First-principles data

With TASK on r2SCAN geometries, we obtain for V-doped 4H-SiC (P6₃mc, 3.0×10²¹ cm⁻³, 6.25% of Si sites substituted) (periodic array of neutral dopants, site beside 4 C (quasi-cubic), at the undoped r2SCAN lattice, no spin-orbit coupling) (remark: not checked against measurements) a band centre of the minority-spin V d states in the conduction band above the VBM of 3.92 eV, a bottom of the minority-spin V d level in the conduction band above the valence band edge of 3.00 eV, an upper band edge of the V d level (minority spin) in the CB above the VB edge of 6.15 eV, an occupied fraction of the V d-derived minority-spin level inside the conduction band of 0.0 % and a fraction of the minority-spin V d conduction-band state localized on V of 66 %.